{"formula": "diamond cubic silicon", "sg": "Fd-3m, No. 227", "case": "osmium interstitial, charge -1, spin 1/2, about D2d symmetry, nucleus: Si with 4 Si at 2.30 to 2.39 Å and 1 Os at 2.46 Å, 2.46 Å from the atom with the most spin, mean of 4 alike", "xc": "DD-PBE0 on HSE06 geometries", "N↑ − N↓ in the atom's Voronoi cell [electrons]": 0.075}
{"formula": "gas-phase dissociation SiH3(NHMe) → SiH2(NHMe) + H", "xc": "CCSD(T)//ωB97X-D3(BJ)", "remark": "not checked against measurements", "bond dissociation energy (BDE) at 0 K [eV]": 3.83}
{"formula": "reaction Ru(EtCp)2* → Ru(cyclo[C(CHCH3)CHCHCHCH])(EtCp)* + H* on Ru(0001) precovered with 1.3 (EtCp) per nm²", "case": "1.59 nm² of surface per periodic cell", "xc": "rev-vdW-DF2", "remark": "this method missed its lab check on clean surfaces' barriers; any barrier to entering the layer is left out", "ETS − E(gas-phase reactant) [eV]": -0.58}
{"formula": "Si2N2O", "sg": "Cmc21", "case": "O on N's site, charge -2, spin 1/2, about C1 symmetry, nucleus: N with 3 Si at 1.71 to 1.82 Å, 1.82 Å from the atom with the most spin", "xc": "HSE06", "remark": "this charge is never the stable one", "Np↑ − Np↓ in the atom's PAW sphere [electrons]": 0.022}